First-principles data

With PBEsol+DMFT, we obtain for FeIrPt6 intermetallic (I4/mmm, no. 139) (+1% biaxial strain in the (001) plane) a largest lasting moment of a d shell in the paramagnet of 2.808 μB and a largest instantaneous moment of a d shell of 2.981 μB.
Calculations on Mn4FeAl5 intermetallic (P4/mmm, no. 123) with PBEsol+DMFT yield a largest lasting moment of a d shell in the paramagnet of 2.220 μB and a largest instantaneous moment of a d shell of 2.738 μB.